Computed values

clean p(2×2)-reconstructed Si(100) surface with asymmetric dimers, band of the Hf-Cl stretch of Cl bonded to Hf (mixed with the motion of the slab's own bonds; the lower in wavenumber of 2 such; one mode per cell) at the reacting site after the step HfCl4 → HfCl3* + Cl*, simulation cell of 1.2 nm² | DFT-PBEsol (remark: not checked against measurements; the product may have lower forms; less sure, as it couples to atoms that were held) | IR intensity per cell from the dynamic dipole normal to the surface 0.3 km/mol
4-formula-unit SrTiO3 perovskite supercell with 1 Ba substituted for Sr, (001) film clamped to the lattice of LaNiO3, space group Cmm2, pseudocubic axes a ≤ b | PBEsol on r2SCAN+rVV10 geometries (remark: not checked against measurements; for one orientation of the dopants) | mean Born dynamical charge of barium in the a direction 2.73 e | average Born effective charge of Ba along the b axis 2.76 e | mean Born effective charge Z*_cc of Ba 2.85 e | mean Born dynamical charge of strontium in the a direction 2.54 e | average Born effective charge of Sr along the b axis 2.53 e | mean Born effective charge Z*_cc of Sr 2.67 e
isolated Zn⁰–Re⁰ atom pair, energy: CM frame, scattering: classical, potential: repulsive part, state: lowest found | scalar-relativistic CCSD(T) (remark: not checked against measurements; less sure, as one determinant describes the pair poorly) | transport cross-section σ_tr at E = 100 eV 4.44 Å²
bare C54-TiSi2(001), reaction MoO2Cl2 → MoO2Cl* + Cl* at a full inhibitor layer of 3-hexyne (bound by hexyne → C6H9* + H*; 2.6 per nm²), less one molecule per cell,, 1.57 nm² cell, gas at 10 Pa | transition-state theory on optB88-vdW//r2SCAN+rVV10 (remark: not checked against measurements; the slab has a lower form; with estimated vibrations) | log10 of the reverse rate constant in s⁻¹ at 400 °C 11.1
Mo(110), with half a layer of O in threefold hollows (2×1), Ga atom (bonded to 3 C, and to O of the surface) of intact adsorbed GaEt3, coverage 0.89 per nm² | r2SCAN+rVV10 (remark: at best metastable, as a reacted form is lower) | min. Ga-C bond distance 1.99 Å | length of the longest gallium–carbon bond 2.01 Å | d(Ga–O_surf) 2.16 Å | z coordinate relative to the highest non-hydrogen atom of the slab without adsorbate 2.2 Å
amorphous InGaZnO4 of low density (4.75 g/cm³), O atom (bonded to 2 In, 1 Ga and 1 Zn; 2.51 Å from the defect) at interstitial H (charge -1; as H on metal; nearest metals In at 1.9 Å, In at 2.1 Å, In at 2.8 Å, In at 2.8 Å and Zn at 2.9 Å) | DFT (r2SCAN) (remark: not checked against measurements; a learned potential made the glass; the structure isn't a minimum in HSE06; usually not the lowest form at this charge; without the cell's charged background, about 0.2 eV higher per unit of positive charge; with the core hole its sign may differ) | initial-state O 1s binding energy relative to the average for oxygen in the defect-free film -0.07 eV | O 1s binding energy shift without final-state effects, relative to the same atom in the absence of the defect -0.24 eV
aluminium antimonide (AlSb) (F-43m, cubic), Hf substitutional on Al | r2SCAN+rVV10 with HSE06 band edges + a polaron self-interaction correction (remark: a charge may not be stable; this method missed its lab check on levels) | zero-phonon line for hole capture in charge state 0 1.11 eV | reorganisation energy λ for hole capture by a centre of charge 0 0.07 eV | emission bandwidth at 300 K for hole capture by a center of charge 0 0.14 eV
(-111)-oriented monoclinic HfO2 with a bare surface, band of the symmetric Si-C stretch of CH3 bonded to Si (one mode per cell) at the reacting site after the step SiMe3(NMe2) → SiMe3* + NMe2*, simulation cell of 1.3 nm² | DFT-PBEsol (remark: not checked against measurements; the product may have lower forms; rough, from few k-points) | infrared intensity per cell, sum of the two in-plane polarizations 0.3 km/mol